According to PET-MAD-S 1.6 (machine-learned potential), WMoN2 in P-6m2, hexagonal (+1.6% (10-10) biaxial strain) has a ΔE vs. the undeformed cell of 8.536 meV per atom and a mean biaxial stress (tension positive) of 8.676 GPa.
According to PW91, cubic perovskite lanthanum cobaltate (under 3 GPa pressure) has a calculated band gap of 0.00 eV. As measured, LaCoO3 (R-3c) at ambient pressure has a band gap of 0.3 eV.